Simulation summary

| formula | system | functional | remark | result |
|---|---|---|---|---|
| amorphous InGaZnO4 (cooled at 270 K/ps) | O atom (bonded to 1 Ga and 2 Zn at 1.81 to 2.02 Å), defect-free, quenched sample 5 | r2SCAN with semicore states | such values missed their lab check; a learned potential made the glass | quadrupole coupling C_Q of ¹⁷O 4.34 MHz |
| amorphous In-Ga-Zn oxide (In:Ga:Zn = 1:1:4) | O atom (bonded to 1 In and 3 Zn; 3.27 Å from the defect) at an O vacancy (charge 0; the missing O was bonded to 4 Zn; nearest metals Zn at 1.5 Å, Zn at 1.8 Å, Zn at 1.9 Å, Zn at 3.2 Å and Zn at 3.3 Å) | DFT-r2SCAN | such values missed their lab check; a learned potential made the glass | quadrupole coupling C_Q of ¹⁷O -1.78 MHz; field-gradient asymmetry η 0.73 |
| a-InGaZnO (In:Ga:Zn = 5:1:3) | O atom (bonded to 1 In, 1 Ga and 1 Zn; 3.73 Å from the defect) at interstitial H (charge -1; as a hydroxyl; nearest metals Zn at 2.4 Å, Zn at 2.5 Å, In at 2.5 Å, In at 2.9 Å and In at 3.3 Å) | HSE06 on r2SCAN geometries | such values missed their lab check; a learned potential made the glass; it may ionize in a larger cell; metals trap two of the electrons, and in HSE06 such forms are almost never as stable as charge +1; includes a lasting rearrangement of the glass | quadrupole coupling C_Q of ¹⁷O 5.41 MHz |